Calculated properties

Formula & Space group & Case & Theory & Mean radial displacement of the defect's first coordination shell (positive outward) [Å] & max. displacement of host atoms [Å] \\
\hline
ZrCuSiAs & P4/nmm & neutral Cu monovacancy, 32-atom cell & GGA-PBEsol & -0.047 & 0.078 \\